Computed values

crystal; system; method; remark; O 1s BE shift (initial state only) vs. mean O BE of the defect-free film [eV]; O 1s binding energy shift in the initial-state approximation, relative to the same atom without the defect [eV]
low-density non-crystalline InGaZnO4 (mass density 5.24 g/cm³); "O atom (neighbours Ga at 1.90 Å (which has 4 O), Zn at 1.96 Å (4 O), Zn at 2.08 Å (3 O), In at 2.23 Å (5 O); 2.67 Å from the defect) at interstitial H (charge -1; as H on metal; nearest metals Zn at 1.6 Å, Zn at 1.7 Å, Ga at 3.0 Å, In at 3.1 Å and Zn at 3.1 Å)"; r2SCAN meta-GGA; "not checked against measurements; a learned potential made the glass; usually not the lowest form at this charge; includes a lasting rearrangement of the glass; without the cell's charged background, about 0.2 eV higher per unit of positive charge; with the core hole its sign may differ"; 0.36; 0.77